{"formula": "tetragonal CaYPt2", "sg": "P4/mmm, #123", "case": "neutral point defect V_Pt, 32-atom supercell", "xc": "r²SCAN", "average outward movement of the atoms coordinating the defect site [angstrom]": -0.002, "largest host-atom relaxation distance [angstrom]": 0.055}
{"formula": "monoclinic Hf2VSnS8", "sg": "P2/m, #10", "case": "2D form, 1L nanosheet", "xc": "r²SCAN+D3(BJ)", "energy of cleavage [J/m^2]": 0.32}
{"formula": "AgAl", "sg": "P21/m", "xc": "r²SCAN", "cell parameter a [angstrom]": 6.662, "lattice constant b [angstrom]": 3.011, "cell length c [angstrom]": 6.738}
{"formula": "Be2Hf", "sg": "P6/mmm", "case": "Sc substituting for Hf, 1 in 12", "xc": "r²SCAN+SOC", "remark": "doubtful: it includes the strain energy of another functional's geometry", "substitutional energy [eV]": 0.46}
{"formula": "tetragonal BaZnTiSe4(101) surface", "sg": "P4/nbm, #125", "case": "9.6 Å thick", "xc": "HSEsol+SOC", "E_vac − E_VBM [eV]": 5.73}
{"formula": "tetragonal LiCd2AlSe4", "sg": "I-4, #82", "case": "neutral point defect V_Al, 40-atom supercell", "xc": "PBEsol", "average outward movement of the atoms coordinating the defect site [angstrom]": -0.330, "largest host-atom relaxation distance [angstrom]": 1.284}
{"formula": "Lu2Te3", "sg": "Fddd", "xc": "vdW-DF2", "calculated largest gap near E_F [eV]": 0.669, "calculated HOMO-LUMO gap [eV]": 0.669}
{"formula": "tetragonal BaSr3Pd", "sg": "I4mm, #107", "xc": "PET-OMAD-S (machine-learned potential)", "remark": "without LO-TO splitting", "top zone-centre optical mode [cm⁻¹]": 135}
{"formula": "Ti2SnO6", "sg": "P-31m", "case": "(10-10) surface, 13.0 Å film", "xc": "r²SCAN", "E_vac − E_VBM [eV]": 6.78}
{"formula": "modified spinel magnesium orthosilicate", "case": "point defect In_Mg (site 1 of 3), 1-in-8 replacement", "xc": "r²SCAN+D3(BJ)", "calculated largest gap near E_F [eV]": 4.002, "calculated HOMO-LUMO gap [eV]": 0.000, "experiment": "undoped Mg2SiO4 (forsterite, Pnma): optical gap = 7.5 eV (single crystal, onset of absorption, possibly excitonic, band gap may be higher, optical transmission)"}
{"formula": "rhombohedral Ge3C", "sg": "R-3m, #166", "xc": "BEEF-vdW", "D(E) averaged from about 0.2 eV below to about 0.2 eV above E_F [states/eV per atom]": 0.059}
{"formula": "MnPbTeO6", "sg": "P312", "xc": "HSE06", "remark": "not the ground state", "calculated energy gap [eV]": 2.38}